a missing silicon atom near the interface of amorphous SiO2 grown on amorphous InGaZnO4 (z = 1.8 Å into amorphous SiO2, with z = 0 at interface 1) was studied in DFT (r2SCAN) (remark: one site in one model; a metastable level in HSE06; includes a wider rearrangement of the stack; an unsure charge correction; the same calculation in HSE06 missed its lab check), where its E(-1/-2) − EV, with EV of amorphous InGaZnO4 equals 0.85 eV.
Within HISS, interstitial-type O defect near the boundary of non-crystalline Al2O3 on non-crystalline InGaZnO4 (a-InGaZnO4, distance to interface 2: 3.0 Å, bonded neighbors at q = 0: 1 In, 1 O, 1 Zn, at q = -2: 1 Al, 2 In, 1 Zn) (remark: one site in one model; a metastable level in HSE06; includes a wider rearrangement of the stack; not converged with the cell's size; its depth differs with its charge; the same calculation in HSE06 missed its lab check) is found to have an E(-1/-2) − EV, with EV of amorphous InGaZnO4 of 1.46 eV.